Simulation summary

tetragonal AuPd₉Zn₂ (space group P4/mmm) / r²SCAN / 4d-projected local density of states at the Fermi level per eV per palladium atom: 1.07 / 5d-projected local density of states at the Fermi level per eV per gold atom: 0.14 / 3d-projected local density of states at the Fermi level per eV per zinc atom: 0.008
Zr6ON (space group P-31c) / r²SCAN / 4d-projected local density of states at the Fermi level per eV per zirconium atom: 0.79 / 2p-projected local density of states at the Fermi level per eV per oxygen atom: 0.041 / 2p-projected local density of states at the Fermi level per eV per nitrogen atom: 0.077
MnRuRh6 (space group P4/mmm) / r²SCAN / 3d-projected local density of states at the Fermi level per eV per manganese atom: 0.37 / 4d-projected local density of states at the Fermi level per eV per ruthenium atom: 1.43 / 4d-projected local density of states at the Fermi level per eV per rhodium atom: 0.82
orthorhombic Cl₅Cs₂InK (space group Cmc2₁) / r2SCAN+rVV10 / 5s-projected local density of states at the Fermi level per eV per indium atom: 0.32 / 5p-projected local density of states at the Fermi level per eV per indium atom: 0.070 / 3p-projected local density of states at the Fermi level per eV per chlorine atom: 0.041
Co3AlSi5 (space group C2/c) / r²SCAN / 3d-projected local density of states at the Fermi level per eV per cobalt atom: 0.58 / 3p-projected local density of states at the Fermi level per eV per aluminum atom: 0.30 / 3p-projected local density of states at the Fermi level per eV per silicon atom: 0.28
orthorhombic ordered In₀.₁₂₅Ga₀.₇₅Al₀.₁₂₅ (space group Amm2) / r²SCAN / 5s-projected local density of states at the Fermi level per eV per indium atom: 0.11 / 5p-projected local density of states at the Fermi level per eV per indium atom: 0.27 / 4s-projected local density of states at the Fermi level per eV per gallium atom: 0.10 / 4p-projected local density of states at the Fermi level per eV per gallium atom: 0.33 / 3p-projected local density of states at the Fermi level per eV per aluminum atom: 0.30
orthorhombic Nb₅Sb (space group Cmmm) / r²SCAN / 4d-projected local density of states at the Fermi level per eV per niobium atom: 0.82 / 5s-projected local density of states at the Fermi level per eV per antimony atom: 0.023 / 5p-projected local density of states at the Fermi level per eV per antimony atom: 0.11
tetragonal Au₄Ba₂BiSb₃ (space group P4̄m2) / r2SCAN+rVV10 / 5d-projected local density of states at the Fermi level per eV per barium atom: 0.28 / 5d-projected local density of states at the Fermi level per eV per gold atom: 0.15 / 6s-projected local density of states at the Fermi level per eV per bismuth atom: 0.035 / 6p-projected local density of states at the Fermi level per eV per bismuth atom: 0.63 / 5s-projected local density of states at the Fermi level per eV per antimony atom: 0.031 / 5p-projected local density of states at the Fermi level per eV per antimony atom: 0.57
hexagonal PRuV (space group P6̄2m) / r²SCAN / 3d-projected local density of states at the Fermi level per eV per vanadium atom: 1.01 / 4d-projected local density of states at the Fermi level per eV per ruthenium atom: 0.52 / 3p-projected local density of states at the Fermi level per eV per phosphorus atom: 0.094
tetragonal AgLa₅Rh₂ (space group I4/mcm) / r²SCAN / 5d-projected local density of states at the Fermi level per eV per lanthanum atom: 1.16 / 4f-projected local density of states at the Fermi level per eV per lanthanum atom: 0.12 / 4d-projected local density of states at the Fermi level per eV per rhodium atom: 0.25 / 4d-projected local density of states at the Fermi level per eV per silver atom: 0.045
monoclinic AgGa₂La₈ (space group C2/m) / r²SCAN / 5d-projected local density of states at the Fermi level per eV per lanthanum atom: 0.88 / 4f-projected local density of states at the Fermi level per eV per lanthanum atom: 0.11 / 4d-projected local density of states at the Fermi level per eV per silver atom: 0.062 / 4s-projected local density of states at the Fermi level per eV per gallium atom: 0.026 / 4p-projected local density of states at the Fermi level per eV per gallium atom: 0.31
tetragonal NbRu₄Ti₅ (space group P4/mmm) / r²SCAN / 3d-projected local density of states at the Fermi level per eV per titanium atom: 0.51 / 4d-projected local density of states at the Fermi level per eV per niobium atom: 0.90 / 4d-projected local density of states at the Fermi level per eV per ruthenium atom: 0.14
orthorhombic Ag₂Y₃Zn₉ (space group Immm) / r²SCAN / 4d-projected local density of states at the Fermi level per eV per yttrium atom: 1.14 / 4d-projected local density of states at the Fermi level per eV per silver atom: 0.044 / 3d-projected local density of states at the Fermi level per eV per zinc atom: 0.009
orthorhombic CsFeScSe₃ (space group Cmcm) / r2SCAN+rVV10 / 3d-projected local density of states at the Fermi level per eV per iron atom: 0.28 / 3d-projected local density of states at the Fermi level per eV per scandium atom: 0.088 / 4p-projected local density of states at the Fermi level per eV per selenium atom: 0.018
monoclinic N₆Pa₂Sr₃Zr (space group C2/m) / r²SCAN / 4d-projected local density of states at the Fermi level per eV per strontium atom: 0.58 / 6d-projected local density of states at the Fermi level per eV per protactinium atom: 0.28 / 5f-projected local density of states at the Fermi level per eV per protactinium atom: 1.38 / 4d-projected local density of states at the Fermi level per eV per zirconium atom: 1.06 / 2p-projected local density of states at the Fermi level per eV per nitrogen atom: 0.048
Sr3LaAg4 (space group P4/mmm) / r²SCAN / 4d-projected local density of states at the Fermi level per eV per strontium atom: 1.02 / 5d-projected local density of states at the Fermi level per eV per lanthanum atom: 1.37 / 4f-projected local density of states at the Fermi level per eV per lanthanum atom: 0.16 / 4d-projected local density of states at the Fermi level per eV per silver atom: 0.051
orthorhombic IrLa₂Zn₅ (space group Cmcm) / r²SCAN / 5d-projected local density of states at the Fermi level per eV per lanthanum atom: 1.01 / 4f-projected local density of states at the Fermi level per eV per lanthanum atom: 0.11 / 5d-projected local density of states at the Fermi level per eV per iridium atom: 0.41 / 3d-projected local density of states at the Fermi level per eV per zinc atom: 0.009
monoclinic PdSSe₂Y₄ (space group P2/m) / r²SCAN / 4d-projected local density of states at the Fermi level per eV per yttrium atom: 0.75 / 4d-projected local density of states at the Fermi level per eV per palladium atom: 0.089 / 4p-projected local density of states at the Fermi level per eV per selenium atom: 0.085 / 3p-projected local density of states at the Fermi level per eV per sulfur atom: 0.051
monoclinic Pt₂S₆Sb (space group C2/m) / r2SCAN+rVV10 / 5d-projected local density of states at the Fermi level per eV per platinum atom: 0.16 / 5s-projected local density of states at the Fermi level per eV per antimony atom: 0.44 / 5p-projected local density of states at the Fermi level per eV per antimony atom: 0.050 / 3p-projected local density of states at the Fermi level per eV per sulfur atom: 0.28
orthorhombic AuGe₃Y₂ (space group Fmmm) / r²SCAN / 4d-projected local density of states at the Fermi level per eV per yttrium atom: 0.57 / 5d-projected local density of states at the Fermi level per eV per gold atom: 0.076 / 4s-projected local density of states at the Fermi level per eV per germanium atom: 0.041 / 4p-projected local density of states at the Fermi level per eV per germanium atom: 0.11
orthorhombic IrRh₂W (space group Amm2) / r²SCAN / 5d-projected local density of states at the Fermi level per eV per tungsten atom: 0.49 / 4d-projected local density of states at the Fermi level per eV per rhodium atom: 0.79 / 5d-projected local density of states at the Fermi level per eV per iridium atom: 0.61
La12Ni6Au (space group Im-3) / r²SCAN / 5d-projected local density of states at the Fermi level per eV per lanthanum atom: 0.88 / 4f-projected local density of states at the Fermi level per eV per lanthanum atom: 0.087 / 3d-projected local density of states at the Fermi level per eV per nickel atom: 0.23 / 5d-projected local density of states at the Fermi level per eV per gold atom: 0.076
Ca2In (space group P63/mmc) / r²SCAN / 3d-projected local density of states at the Fermi level per eV per calcium atom: 0.82 / 5s-projected local density of states at the Fermi level per eV per indium atom: 0.011 / 5p-projected local density of states at the Fermi level per eV per indium atom: 1.64
Sc2ZrRu3 (space group P-3m1) / r²SCAN / 3d-projected local density of states at the Fermi level per eV per scandium atom: 0.38 / 4d-projected local density of states at the Fermi level per eV per zirconium atom: 0.45 / 4d-projected local density of states at the Fermi level per eV per ruthenium atom: 0.38
hexagonal CaCu₂Zn₃ (space group P6/mmm) / r²SCAN / 3d-projected local density of states at the Fermi level per eV per calcium atom: 0.55 / 3d-projected local density of states at the Fermi level per eV per copper atom: 0.079 / 3d-projected local density of states at the Fermi level per eV per zinc atom: 0.008
Zr4Os2C (space group Fd-3m) / r²SCAN / 4d-projected local density of states at the Fermi level per eV per zirconium atom: 0.48 / 5d-projected local density of states at the Fermi level per eV per osmium atom: 0.57 / 2p-projected local density of states at the Fermi level per eV per carbon atom: 0.076
tetragonal Al₃AuSc₄ (space group P4/mmm) / r²SCAN / 3d-projected local density of states at the Fermi level per eV per scandium atom: 0.78 / 5d-projected local density of states at the Fermi level per eV per gold atom: 0.16 / 3p-projected local density of states at the Fermi level per eV per aluminum atom: 0.19
Ca4Al5 (space group P63/mmc) / r²SCAN / 3d-projected local density of states at the Fermi level per eV per calcium atom: 0.51 / 3p-projected local density of states at the Fermi level per eV per aluminum atom: 0.30
tetragonal FeMnTi₂ (space group P4/mmm) / r²SCAN / 3d-projected local density of states at the Fermi level per eV per titanium atom: 0.62 / 3d-projected local density of states at the Fermi level per eV per manganese atom: 0.88 / 3d-projected local density of states at the Fermi level per eV per iron atom: 0.60
tetragonal AuHfRh₂ (space group P4/mmm) / r²SCAN / 5d-projected local density of states at the Fermi level per eV per hafnium atom: 0.17 / 4d-projected local density of states at the Fermi level per eV per rhodium atom: 0.99 / 5d-projected local density of states at the Fermi level per eV per gold atom: 0.29
monoclinic PaRuZn₂ (space group P2₁/m) / r²SCAN / 6d-projected local density of states at the Fermi level per eV per protactinium atom: 0.40 / 5f-projected local density of states at the Fermi level per eV per protactinium atom: 0.71 / 4d-projected local density of states at the Fermi level per eV per ruthenium atom: 0.23 / 3d-projected local density of states at the Fermi level per eV per zinc atom: 0.006
tetragonal AgNiSc₂ (space group P4/mmm) / r²SCAN / 3d-projected local density of states at the Fermi level per eV per scandium atom: 0.77 / 3d-projected local density of states at the Fermi level per eV per nickel atom: 0.49 / 4d-projected local density of states at the Fermi level per eV per silver atom: 0.065